Task: estimate the DFT (r2SCAN) result for Ni1 O1 Zr3 (space group #63).
Answer: resistivity–mean free path product along the worst axis 20.4 ×10⁻¹⁶ Ω m²